Calculated properties

Q: What does Stillinger-Weber (force field) give for monoclinic ZnCd3SeS2Te (Cm)?
A: The transverse speed of sound in a polycrystal is 2.443 km/s and the elastic Debye temperature is 272.5 K.

Task: estimate the GGA-PBEsol result for tetragonal InAl4As4Sb (I-4m2).
Answer: transverse speed of sound in a polycrystal 2.815 km/s and elastic Debye temperature 319.1 K

Q: What does PET-OMat-S+D3(BJ) (machine-learned potential) give for orthorhombic Cu2ZnI2Cl2 (Cmm2)?
A: The transverse speed of sound in a polycrystal is 1.607 km/s and the elastic Debye temperature is 182.7 K.

Task: estimate the SevenNet-0+D3(BJ) (machine-learned potential) result for monoclinic Sr3Ca3GeO8 (C2/m).
Answer: transverse speed of sound in a polycrystal 3.654 km/s and elastic Debye temperature 486.4 K